First-principles data

## tetragonal Ti₂CN [I4₁/amd], vacancy-mediated migration of osmium, ordered alloy, substitutional on the Ti site, paired with a Ti vacancy
PBEsol on r2SCAN geometries results
remark: not checked against measurements; activation energies built on it missed their lab check
migration energy along [100]: 4.37 eV
upper bound on the 3D migration barrier: 4.51 eV
maximum saddle-point energy of the dopant-moving jumps, with the lowest dopant–vacancy pair as zero: 3.92 eV

## Ti2AlC [P63/mmc], Sc migration by the vacancy mechanism, on Al's site, paired with a vacancy of Al
optB86b-vdW on r2SCAN geometries results
remark: not checked against measurements; a structure wasn't relaxed in its final electronic state; activation energies built on it missed their lab check
activation energy for migration within the (001) plane: 0.96 eV
maximum saddle-point energy of the dopant-moving jumps, with the lowest dopant–vacancy pair as zero: 0.68 eV

## hexagonal TaB₂ [P6/mmm], sodium interstitial migration
r2SCAN results
remark: not checked against measurements; the ideal crystal is unstable in this method
activation energy for migration within the (001) plane: 1.36 eV
migration barrier in all three dimensions: 1.96 eV
dissolution energy of Na at the rate-limiting saddle point (reference: bulk sodium): 12.95 eV
E_int − E_min, with E_int for the true interstitial and E_min for the lowest-energy form, on a host site: 1.20 eV
migration barrier for purely interstitial diffusion, without occupying a host lattice site: 0.16 eV

## NbN [P-6m2], Pt migration by the interstitial mechanism
PBEsol on r2SCAN geometries results
remark: not checked against measurements
activation energy for migration within the (001) plane: 2.27 eV
migration barrier in all three dimensions: 2.90 eV
dissolution energy of Pt at the rate-limiting saddle point (reference: bulk platinum): 13.74 eV
E_int − E_min, with E_int for the true interstitial and E_min for the lowest-energy form, on a host site: 0.59 eV
migration barrier for purely interstitial diffusion, without occupying a host lattice site: 2.31 eV